We ran r2SCAN meta-GGA on K2GeBr6 (Fm-3m, cubic) and found that its total energy with respect to the P4/mnc structure is 4.02 meV atom⁻¹.
We ran GGA-PBEsol on cubic K2SnCl6 (Fm-3m) and found that its total energy with respect to the P4/mnc structure is 5.20 meV atom⁻¹.
When K2SnBr6 (P2_1/c, monoclinic) is calculated with GGA-PBE, the total energy with respect to the P4/mnc structure is -8.24 meV atom⁻¹.